Simulation summary

compound & symmetry & system & method & conduction-band effective mass [m_0] \\
\hline
C5H5BrClN & Pca21 & at 1.5 GPa & HLE16 & 5.45 \\
Cu$_{2}$HgZrS$_{2}$Te$_{2}$ & C2 & - & r2SCAN meta-GGA & 0.36 \\
K$_{3}$TeO$_{3}$F$_{3}$ & R3 & - & HSE06 hybrid DFT & 0.68 \\
CuCaAlSe$_{3}$ & Cm & - & SG4 & 0.18 \\